Computed values

With LAK ΔSCF on r2SCAN geometries, we obtain for an In atom (with a share of the trapped electrons; neighbours O at 2.07 and 2.21 Å; nearest metal Ga at 2.78 Å; 3.59 Å from the defect) at interstitial H (charge -1; as a hydroxyl; nearest metals In at 2.6 Å, Ga at 2.6 Å, Ga at 3.1 Å, In at 3.3 Å and Ga at 3.4 Å) in low-density a-InGaZnO4 (ρ = 5.53 g/cm³) (remark: not checked against measurements; a learned potential made the glass; metals trap two of the electrons, and in HSE06 such forms are almost never as stable as charge +1; without the cell's charged background, about 0.2 eV higher per unit of positive charge) a ΔE_B(In 3d) with respect to the pristine-film In average of 0.03 eV.